Calculated properties

We ran rev-vdW-DF2//r2SCAN+rVV10 on the etch step (*Si)2(*SiF)SiF + HCl(g) → (*Si)2SiClF + *SiHF (HCl breaking the Si-Si dimer bond) on Si(100)-(2×1):F with one F per dimer atom (lateral cell size: 1.18 nm²) (remark: r2SCAN+rVV10 missed its lab check on barriers) and found that its activation barrier (from the adsorbed state) is 1.25 eV, its transition-state energy (relative to the separated reactants) is 1.06 eV, its reverse barrier is 2.12 eV and its overall barrier (largest rise from any state to a later one) is 1.25 eV.

When the etch step (*O)3Si(CF3) + HCl(g) → (*O)2SiCl(CF3) + *OH (HCl breaking the Si-O back bond) on (101)-oriented α-cristobalite SiO$_{2}$ with 4.9 single surface silanol groups per square nanometer (lateral cell size: 1.63 nm²) is calculated with rev-vdW-DF2//r2SCAN+rVV10 (remark: r2SCAN+rVV10 missed its lab check on barriers), the activation barrier (from the adsorbed state) is 1.61 eV, the transition-state energy (relative to the separated reactants) is 1.24 eV and the reverse barrier is 0.95 eV.